Calculated properties

Within r²SCAN+rVV10, LiBiSe2 [P4/mmm] is found to have a volume of 24.1 Å³/atom.
PbLi₂GeS₄ [No. 121] was studied in DFT (r2SCAN), where its volume equals 20.9 Å³/atom.
Ti₃Li₅Ge₂B₅O₂₀ [No. 1] was studied in DFT (r2SCAN), where its formation energy per atom equals -2.59 eV/atom.
RhRbSe₂ [No. 166] was studied in r²SCAN+rVV10, where its density equals 6.08 g/cm³, its signed distance to the hull of all other phases (positive above) equals -34 meV atom⁻¹ and its cohesive energy per atom equals 3.86 eV/atom.
TlCsI₃ [No. 63] was studied in r²SCAN+rVV10, from the optical spectrum, where its free-carrier plasma energy equals 1.90 eV.
Within DFT (r2SCAN), HgSb2S4 [C2/m] is found to have a high-frequency dielectric constant of 9.22.
Within DFT (LDA), TcRe₃ [No. 194] is found to have a volume of 14.2 Å³/atom.
Within r²SCAN+rVV10, Pb₂OF₂ [No. 137] is found to have a net spin moment of 0.00 μB/atom.
Within DFT (PBEsol), SnSc₃N [No. 221] is found to have a logarithmic average phonon frequency ω_log of 24.9 meV, a clean-limit London penetration depth of 65 nm, a ξ_0 (clean limit) of 1928 nm and an electron–phonon coupling constant times mean square phonon energy of 336 meV².
NbBeCsO₄ [No. 216] was studied in DFT (r2SCAN), where its density equals 3.85 g/cm³, its signed distance to the hull of all other phases (positive above) equals 32 meV atom⁻¹ and its cohesive energy per atom equals 5.95 eV/atom.
Nb₂B₃ [No. 63] was studied in DFT (r2SCAN), where its volume equals 10.1 Å³/atom.
Within r²SCAN+rVV10, RbTe4 [P21/c] is found to have a formation energy per atom of -0.40 eV/atom.
quartz-type BPO₄ was studied in DFT (r2SCAN), where its theoretical energy band gap equals 8.07 eV.
Within hybrid DFT (HSE06), BaRa₂F₆ [No. 164] is found to have a theoretical E_g^dir of 8.19 eV.
Cr₂GaRbO₈ [No. 12] was studied in hybrid DFT (HSE06), where its theoretical energy band gap equals 3.76 eV.
LiLaF4 [Amm2] was studied in DFT (r2SCAN), where its density equals 4.20 g/cm³ and its cohesive energy per atom equals 5.43 eV/atom.